Calculated properties

Formula & System & Functional & Remark & Highest occupied level of the slab's upper half (relative to vacuum) [eV] & Lowest unoccupied level of the slab's upper half (relative to vacuum) [eV] \\
\hline
hydroxylated α-Al2O3(1-102), with 4.1 terminal OH and 4.1 bridging OH per nm², after replacing 8.2 OH per nm² by Cl & 1.22 nm² cell & HSE06//r²SCAN+rVV10 & a rebuilt layer, which a real surface needn't reach; the starting surface has a lower form & -8.84 & -2.52 \\
initially bare α-quartz SiO2(0001), closed by siloxane bridges, after replacing 4.9 O per nm² by S & 1.44 nm² cell & r²SCAN+rVV10 & - & -6.77 & -2.46 \\
GaN(10$\bar{1}$0) whose top Ga and N atoms carry one NH$_2$ and one H respectively, after F has displaced 2.0 NH$_2$ per nm² & 0.99 nm² cell & HSE06//r²SCAN+rVV10 & - & -6.60 & -2.78 \\
initially bare (110)-oriented rutile GeO$_2$ after replacement of 5.6 × 10¹⁴ O atoms/cm² with 2 F per atom removed & 1.07 nm² cell & r²SCAN+rVV10 & sensitive to the slab's thickness & -9.74 & -6.49 \\
Cl-passivated Ge(111) slab, one Cl per top Ge atom, with 4.8 Cl per square nanometre adsorbed on it & 1.25 nm² cell & r²SCAN+rVV10 & a rebuilt layer, which a real surface needn't reach; this method missed its lab check on level shifts & -6.39 & -5.60 \\
4H-SiC(000-1), with one H on each top C atom, after replacing 1.0 H per nm² by F & 0.98 nm² cell & HSE06//r²SCAN+rVV10 & on the hexagonally stacked one of this polytype's two terraces; r2SCAN+rVV10 missed its lab check on level shifts & -4.88 & -1.44 \\
previously adsorbate-free (110) face of GaAs loaded with 6.7 HBr per square nanometer & 1.35 nm² cell & HSE06//r²SCAN+rVV10 & a rebuilt layer, which a real surface needn't reach; r2SCAN+rVV10 missed its lab check on level shifts & -4.99 & -2.95 \\
a rearranged form of hydroxylated tetragonal SrTiO3(001), SrO-ended, with OH that bridge two Sr and lattice OH, after replacing 0.8 OH per nm² by Cl & 1.21 nm² cell & HSE06//r²SCAN+rVV10 & - & -6.38 & -2.69 \\